Computed values

Formula; System; Method; Isotropic ¹¹B hyperfine coupling a [MHz]; Axial ¹¹B hyperfine coupling b (A∥ = a + 2b) [MHz]; Quadrupole coupling eQVzz/h of ¹¹B [MHz]; Net spin on the atom (in its Voronoi cell) [electrons]
h-BN; aluminum-on-boron substitution neighboring a carbon-on-boron substitution, at the measured lattice, charge 0, spin 1/2, about C1 symmetry, nucleus: B with 3 N at 1.45 Å, 2.48 Å from the atom with the most spin; PBEsol on HSE06 geometries; 1.23; 1.70; 3.19; 0.030